Within HSE06, monoclinic AgAuS<sub>4</sub>Y<sub>2</sub> (Pm, #6) (remark: doubtful: the cell and its end members may not have kept one structure) is found to have a mixing energy relative to YAgS<sub>2</sub> and YAuS<sub>2</sub> in the P2/m structure of 2.393 meV atom⁻¹.